Within HSE06 on r2SCAN geometries, an O atom (bonded to 1 In and 2 Ga; 3.26 Å from the defect) at an O vacancy (charge +2; the missing O was bonded to 3 In and 1 Ga; nearest metals In at 2.0 Å, In at 2.2 Å, Ga at 2.8 Å, In at 2.8 Å and In at 3.5 Å) in amorphous InGaZnO4 (cooled at 270 K/ps) (remark: such values missed their lab check; a learned potential made the glass; the structure isn't a minimum in HSE06; includes a lasting rearrangement of the glass) is found to have a quadrupole coupling C_Q of ¹⁷O of 5.90 MHz.